hexagonal GaZnCo6Si4 (space group P6/mmm); HSE06 (remark: doubtful: the cells may be in different spin or electronic states, so their differences needn't come from the stated change); density of states within about 0.4 eV of the Fermi level: 0.245 states/eV per atom; largest spin moment on one atom: 1.241 μB
ScGe (space group P21/m); HSE06; density of states within about 0.4 eV of the Fermi level: 0.390 states/eV per atom
orthorhombic AlAg2 (space group Cmcm); PBEsol; density of states within about 0.4 eV of the Fermi level: 0.268 states/eV per atom
Mo2RuIr5Al4 (space group I4/mmm), -0.8% uniaxial strain along [100]; optB88-vdW; density of states within about 0.4 eV of the Fermi level: 0.326 states/eV per atom